[HSE06 hybrid DFT] Ac1 Cs1 S4 Sn1 [P21/m, no. 11]: calculated minimum direct energy gap = 3.43 eV, calculated electronic band gap E_g with SOC included = 3.32 eV, calculated E_g^dir (with SOC) = 3.42 eV
[r2SCAN meta-GGA] Cu2 Sr1 Zn3 [P6/mmm, no. 191] (remark: metallic, and in good metals electrons carry most of the heat): B/G = 2.49, longitudinal sound velocity v_L = 4.18 km s⁻¹, transverse sound velocity = 2.14 km s⁻¹, average acoustic velocity = 2.39 km s⁻¹, T_Debye = 276 K, glass limit of κ_lat = 0.71 W m⁻¹ K⁻¹